Relaxed structures from a DFT study of the gas-phase silylation Pt(acac)2 + SiH2Cl2 → Pt(SiHCl2)(acac) + Hacac; Hacac: acetylacetone (enol), acac: acetylacetonate

They can include metastable forms and fragments. Learned potentials proposed many of the starting structures.

A free molecule (5 C, 2 Cl, 8 H, 2 O, 1 Pt and 1 Si atoms, singlet), relaxed in ωB97X-D3(BJ):
19
pbc="F F F"
Pt -1.084 1.273 0.845
C 2.929 0.816 -0.855
H 2.911 1.689 -1.526
H 3.506 1.103 0.038
H 3.426 -0.023 -1.358
C 1.515 0.491 -0.437
O 0.893 1.429 0.141
C 0.994 -0.795 -0.708
H 1.652 -1.499 -1.215
C -0.287 -1.252 -0.389
C -0.687 -2.661 -0.75
H -0.976 -3.199 0.166
H -1.573 -2.627 -1.404
H 0.12 -3.206 -1.256
O -1.224 -0.604 0.204
Cl -3.493 1.38 3.718
Si -2.976 1.839 1.798
H -4.198 2.426 1.208
Cl -1.447 3.42 1.782

The products' complex (10 C, 2 Cl, 16 H, 4 O, 1 Pt and 1 Si atoms, singlet), relaxed in ωB97X-D3(BJ):
34
pbc="F F F"
Pt 0.35 0.614 -0.63
C 0.664 -1.395 3.97
H 1.589 -1.786 4.412
H 0.423 -0.421 4.424
H -0.171 -2.079 4.184
C 0.783 -1.199 2.489
O -0.376 -0.866 1.953
C 1.98 -1.407 1.843
H 2.789 -1.749 2.491
C 2.314 -1.415 0.447
C 3.582 -2.134 0.064
H 3.581 -2.343 -1.013
H 4.421 -1.453 0.287
H 3.722 -3.057 0.643
O 1.698 -0.881 -0.507
C -2.83 3.309 -1.471
H -3.045 3.579 -0.426
H -3.77 3.233 -2.032
H -2.212 4.115 -1.896
C -2.043 2.023 -1.493
O -0.934 2.11 -0.849
C -2.553 0.913 -2.17
H -3.52 1.048 -2.655
C -1.946 -0.36 -2.305
C -2.655 -1.423 -3.112
H -2.73 -2.34 -2.509
H -2.042 -1.661 -3.995
H -3.655 -1.111 -3.439
O -0.834 -0.704 -1.814
Cl 3.599 1.592 0.696
Si 1.57 2.062 0.611
H -0.262 -0.463 1.051
H 1.539 3.468 0.148
Cl 0.978 2.182 2.603

An intermediate (10 C, 2 Cl, 16 H, 4 O, 1 Pt and 1 Si atoms, singlet), relaxed in ωB97X-D3(BJ):
34
pbc="F F F"
Pt 1.024 0.207 -0.551
C 0.093 0.863 3.735
H 0.41 0.305 4.625
H 0.434 1.906 3.802
H -1.009 0.879 3.697
C 0.604 0.254 2.448
O 0.455 0.957 1.417
C 1.186 -1.043 2.5
H 1.233 -1.512 3.482
C 1.714 -1.787 1.448
C 2.299 -3.15 1.724
H 3.346 -3.167 1.387
H 2.25 -3.417 2.787
H 1.751 -3.898 1.131
O 1.792 -1.47 0.2
C -1.22 3.39 -2.239
H -0.868 4.173 -1.551
H -2.285 3.538 -2.455
H -0.639 3.482 -3.169
C -0.942 2.04 -1.63
O 0.302 1.886 -1.334
C -1.984 1.128 -1.464
H -2.966 1.458 -1.802
C -1.91 -0.18 -0.925
C -3.159 -1.025 -0.901
H -3.202 -1.592 0.039
H -3.091 -1.752 -1.727
H -4.073 -0.43 -1.029
O -0.872 -0.738 -0.474
Cl 0.052 -1.14 -3.679
Si 1.683 -0.476 -2.612
H 2.661 -1.579 -2.58
H 2.425 0.847 -0.579
Cl 2.506 1.043 -3.718
